Calculated properties

Within rev-vdW-DF2, atomic H on C6H6-precovered Mo(110) (1.7 C6H6/nm²) (lateral cell area: 1.75 nm²) (remark: this method missed its lab check on clean surfaces; the clean surface's cell may differ in width) is found to have an E_ads − E_ads(clean surface), positive if weaker of -0.01 eV.
A complex of hydrogen in an interstitial position and hydrogen in an interstitial position in monoclinic HfO2 (charge +1, spin 1/2, about C1 symmetry, nucleus: Hf with 7 O at 2.05 to 2.26 Å, 5.64 Å from the atom with the most spin) was studied in HSE06 hybrid DFT (remark: hardly checked against measurements for such a metal; this charge is never the stable one; the orbital term is left out, and may be large; the isotropic part lacks core polarization), where its smallest-magnitude principal value of the ¹⁷⁷Hf hyperfine tensor equals 14.7 MHz, its ¹⁷⁷Hf A-tensor eigenvalue of intermediate magnitude equals 15.7 MHz and its principal component of A(¹⁷⁷Hf) with the largest absolute value equals 16.1 MHz.
The etch step (*Si)2GeCl2 + Cl(g) → (*Si)GeCl3 + *Si• (Cl• breaking the Ge-Si back bond, from the Ge side; once the site has reacted with 1 Cl2) on Si0.5Ge0.5(100)-(2×1), with one Cl on each dimer atom (at a site where one Ge atom starts bonded to Cl at 2.14, Cl at 2.24, Si at 2.37, Si at 2.46 Å, 1.22 nm² cell) was studied in HSE06-D3(BJ)//r²SCAN+rVV10 (remark: this method missed its lab check on barriers; includes the strain of a crowded layer; its electronic state is in doubt; one random arrangement of the alloy; semilocal DFT tends to lower or remove radicals' barriers; the etchant has already bound at the start; the path was followed in a higher electronic state; the saddle may be that of another motion; without the halogen atom's spin-orbit coupling), where its energy of the TS referenced to the separated reactants equals -0.94 eV.
the gas-phase dissociative electron attachment e⁻ + WCl5(SMe) → WCl4(SMe) + Cl⁻ was studied in ωB97M-V//ωB97X-D3(BJ) (remark: not checked against measurements; far from the other functionals), where its 0 K thermochemical threshold energy equals -1.96 eV.
An O atom (neighbours In at 2.09 Å (which has 4 O), In at 2.12 Å (5 O), In at 2.19 Å (6 O), Zn at 2.30 Å (5 O); 2.5 Å from the defect) at interstitial H (charge -1; as H on metal; nearest metals In at 2.0 Å, In at 2.0 Å, Zn at 2.8 Å, In at 2.9 Å and In at 3.8 Å) in amorphous In-Zn oxide (In:Zn = 1:1) was studied in r²SCAN ΔSCF (remark: not checked against measurements; a learned potential made the glass; usually not the lowest form at this charge; without the cell's charged background, about 0.2 eV higher per unit of positive charge), where its O 1s core-level binding energy shift relative to the O average in the defect-free film equals -0.48 eV.
A C atom (in C13H17HfO; bonded to 3 H and O) of the adsorbed product of the step O-H* + Hf(MeCp)2Me(OMe) → O-Hf(MeCp)2(OMe)* + CH4 on surface-hydroxylated (0001) α-Al2O3 (areal density of bridging OH = 15.3 nm⁻²) (adsorbate coverage of 0.73 per nm²) was studied in r²SCAN on r²SCAN+rVV10 geometries (remark: the product may have lower forms), where its ground-state Bader charge of C equals 0.56 e, its Bader charge of C with the core hole (hole charge included) equals -0.53 e and its extra electrons in the adsorbate's Bader volumes with the core hole relative to the ground state (overestimate of charge transfer) equals 0.11.
Within DFT (PBEsol), the vacancy-mediated jump of one Mo solute atom into an adjacent vacant Cu site in cubic Cu (#225) (d = 2.53 Å, Δ(x, y, z) = (0, 0.5, 0.5) in fractional coordinates) (remark: not checked against measurements; not relaxed in its magnetic state) is found to have a migration barrier of 0.69 eV.
the reaction TiI4* → TiI3* + I* on Si-terminated C54-TiSi2(111) precovered with 10.3 Cl per nm² (1.36 nm² cell) was studied in harmonic transition-state theory on optB88-vdW//rev-vdW-DF2 (remark: the same calculation in rev-vdW-DF2 missed its lab check on clean surfaces' barriers; the layer has a lower arrangement that the search missed; the surface itself rearranges; counts from the reactant's rearranged layer; the top may be too high, as its layer is in a higher form than the reactant's; may include a further rebuilding of the surface; may be too fast, as any rise to the separated fragments isn't counted), where its log₁₀ of the reaction probability per gas-surface collision at 300 °C, without blocking by the layer equals -10.8.